Crystal  Symmetry  Case  Method  Remark  Result
wurtzite gallium(III) nitride  -  Ge–N defect pair (Ge$_{\mathrm{Ga}}$–N$_{\mathrm{i}}$), charge +1, spin 1/2, about C1 symmetry, nucleus: Ge with 4 N at 1.80 to 1.88 Å, part of the defect, 2.66 Å from the atom with the most spin  DD-PBE0 on HSE06 geometries  the sign means little, as η is near 1  e²qQ/h of ⁷³Ge 15.3 MHz
iridium monosilicide  Pnma  V_Ir–Ar complex, Ar next to 1 Ir and 5 Si, host Si displaced off the lattice sites  RPBE on rescaled r2SCAN geometries  not checked against measurements; the small cell strains the interstitial, raising its energy  vacancy trapping energy of interstitial argon neglecting zero-point energy (positive when trapping is favorable) 2.03 eV; zero-point-corrected vacancy binding energy E$_{bind}$ of interstitial Ar (ZPE from r2SCAN, positive when binding is favorable) 2.02 eV